Simulation summary

When the Ti interstitial in ordered Ga₀.₅Al₀.₅Sb in P4̄m2, tetragonal (chemically ordered alloy) is calculated with DD-RSH-CAM, the distance from the Ti atom to its nearest neighbour, Ga (charge +2) is 2.79 Å and the distance from the Ti atom to its nearest neighbour, Ga (charge +1) is 2.73 Å.